Computed values

Compound	System	Method	Remark	V_built-in (top-electrode minus bottom-electrode electron barrier, zero electric displacement) [V]
short-circuited W(110)/Pca2_1-Hf0.5Zr0.5O2(001)/W(110) heterostructure	8 cation planes thick, ordered alloy, bcc W strained to fit the film, abrupt single-domain model, polarization counted from cubic fluorite, with 1/2 N added for each outermost cation at its top interface	PBEsol on r²SCAN+rVV10 geometries	not checked against measurements; such voltages were far off in lab checks, mostly with the wrong sign	0.06
a shorted capacitor of polar (Pca21) Hf0.5Zr0.5O2 (111) between Ru(0001) electrodes	6 cation planes thick, ordered alloy, hcp Ru strained to fit the film, abrupt single-domain model, polarization counted from cubic fluorite, with 1/4 O removed for each outermost cation at its top interface	r²SCAN+rVV10	not checked against measurements; such voltages were far off in lab checks, mostly with the wrong sign	-0.14
tetragonal-phase (P4mm) PbTiO3(001) with RuO2-terminated SrRuO3(001) top and bottom contacts shorted together	17 cation planes thick, ending in PbO, cubic perovskite SrRuO3 strained to fit the film, abrupt single-domain model, with Ba in place of all the outermost cations at its top interface	TASK on r²SCAN+rVV10 geometries	not checked against measurements; carriers spilled into the film in r2SCAN+rVV10, so barriers and fields reflect a pinned band edge, not the interface; sensitive to spin; a band edge is near the Fermi level in r2SCAN+rVV10, so carriers may spill into the film; such voltages were far off in lab checks, mostly with the wrong sign	-0.13
short-circuited Mo(110)/Pca2_1-Hf0.5Zr0.5O2(001)/Mo(110) heterostructure	8 cation planes thick, ordered alloy, bcc Mo strained to fit the film, abrupt single-domain model, polarization counted from cubic fluorite, with 1/2 O removed for each outermost cation at its top interface	RPBE on r²SCAN+rVV10 geometries	not checked against measurements; such voltages were far off in lab checks, mostly with the wrong sign	-0.28
Al(111)/wz-Al0.67Sc0.33N(0001)/Al(111) heterostructure under short-circuit conditions	8 cation planes thick, ordered alloy with zigzag chains of the rarer cation, fcc Al strained to fit the film, abrupt single-domain model, with 1/3 N removed and 1/3 O added for each outermost cation at its top interface	LDA on r²SCAN+rVV10 geometries	not checked against measurements; an electrode reconstructed; a band edge may be pinned at the Fermi level; such voltages were far off in lab checks, mostly with the wrong sign	-0.34
ferroelectric Pca2_1 Hf0.5Zr0.5O2(001) film sandwiched between Ti-terminated TiN(111) electrodes under short-circuit conditions	8 cation planes thick, ordered alloy, rock-salt TiN strained to fit the film, abrupt single-domain model, polarization counted from cubic fluorite, with 1/2 O removed for each outermost cation at its top interface	TASK on r²SCAN+rVV10 geometries	not checked against measurements; such voltages were far off in lab checks, mostly with the wrong sign	0.20